crystal; space group; system; theory; remark; result
B2 MgAu; Pm-3m; neutral gold monovacancy (V_Au), 32-atom cell, Au-rich; DFT-PBEsol; -; defect formation energy 1.1 eV
FeCo(110) surface; Pm-3m; 6.0 Å film; DFT (LDA); doubtful: it includes the strain energy of another functional's geometry; surface energy per unit area 3.1 J m-2
Zr4CN3(010) surface; C2/m; 4.9 Å film; DFT (r2SCAN); doubtful: it includes the strain energy of another functional's geometry; surface energy per unit area 3.1 J m-2
InBNP(11-20) surface; R3m; 6.8 Å film; DFT-PBE; -; VBM depth below vacuum 4.9 eV